Computed values

RPBE on rescaled r2SCAN geometries predicts that an extra O atom in amorphous Ru46W28N26 (mean over cells, most stable site half filled in equilibrium with ideal triplet O2 gas) (remark: not checked against measurements; a site's energy may be too low, if the glass itself settled; a most stable site has a host atom moved to another place, and a lower one may have been missed; the glass itself settled at a site, which makes this unsure; a learned potential made the glass) has a base-10 logarithm of the gas pressure in bar at 25 °C of -48.5, a base-10 logarithm of the gas pressure in bar at 100 °C of -36.8 and a base-10 logarithm of the gas pressure in bar at 400 °C of -16.2.
PBEsol on rescaled r2SCAN geometries predicts that an additional He atom in a-WSi$_{2}$ (mean over cells, most stable site half filled in equilibrium with ideal He gas) (remark: not checked against measurements; a most stable site has a host atom moved to another place, and a lower one may have been missed; a learned potential made the glass) has a base-10 logarithm of the gas pressure in bar at 25 °C of 26.5, a base-10 logarithm of the gas pressure in bar at 100 °C of 22.4 and a base-10 logarithm of the gas pressure in bar at 400 °C of 15.1.